Calculated properties

crystal, symmetry, system, theory, remark, result
clean W(110) surface, -, "Zn atom (bonded to 4 W of the surface) of the adsorbed product of the step ZnEt* → Zn* + Et* (earlier: ZnEt2 dissociates at its bond to Et), adsorption density 0.88 nm⁻²", r²SCAN on r²SCAN+rVV10 geometries, the product may have lower forms, "net Bader charge of the zinc atom in the ground state -0.14 e; net Bader charge of the core-ionized zinc atom, core-hole charge included -0.07 e; screening electrons gained by the adsorbate with the core hole (Bader count, which overstates charge transfer) 0.92"
excess Zn atom in BPSG with B:P:Si = 3:2:14, -, "q = 0, mean over supercells", r2SCAN, the glass is a bond-switching model, Bader net charge q_B of Zn at the initial site of the migration path 1.41 e; total spin magnetic moment at the initial NEB endpoint 0.0 μB; minimum Zn–neighbour separation at the beginning of the migration path 1.85 Å; initial-state strain energy of the glass matrix for migration 6.87 eV
zinc selenide ZnSe, -, "H_{i}, q = -1", r2SCAN, -, q_Bader(Zn) averaged over 3 atoms 4.7 Å from the defect center 0.80 e
tungsten carbide W2C, "P-31m, no. 162", Zn_{i}, r2SCAN, -, QTAIM atomic charge q(Zn) -0.09 e; magnetic moment on the Zn atom 0 μB; relaxation volume 11.6 Å³; d_min(Zn-C) 2.27 Å; d_min(Zn-W) 2.44 Å
zincblende ZnS, "F-43m, no. 216", "v_{S}, q = +2", r2SCAN, -, q_Bader(Zn) averaged over 4 atoms 2.9 Å from the defect center 0.91 e; q_Bader(S) averaged over 12 atoms 3.8 Å from the defect center -0.93 e
Zn-for-Ru substitution in amorphous Ru70Ta30, -, averaged over sites, r2SCAN, a learned potential made the glass, "Bader effective charge of Zn, positive for electron loss 0.02 e; volume assigned to zinc by Bader partitioning of the charge density 11.8 Å³; local magnetic moment of Zn 0 μB; separation of the zinc atom from its closest neighbor 2.52 Å"
"Ru(0001), with a quarter layer of O in hcp hollows (2×2)", -, "Zn atom (bonded to 2 C, and to Ru of the surface) of intact adsorbed ZnMe2, coverage 0.99 per nm²", r²SCAN on r²SCAN+rVV10 geometries, "at best metastable, as a reacted form is lower", "net Bader charge of the zinc atom in the ground state 0.82 e; net Bader charge of the core-ionized zinc atom, core-hole charge included 1.27 e; screening electrons gained by the adsorbate with the core hole (Bader count, which overstates charge transfer) 0.45"
molybdenum nitride MoN, "Pnma, no. 62", "migration of the zinc interstitial, cell edges ordered b < c < a", r2SCAN, -, QTAIM charge of Zn in the ground-state configuration 0.64 e; Zn magnetic moment in the lowest-energy configuration 0 μB; relaxation volume in the lowest-energy state 16.0 Å³; closest Zn-N contact in the lowest-energy structure 1.86 Å; closest Zn-Mo contact in the lowest-energy structure 2.38 Å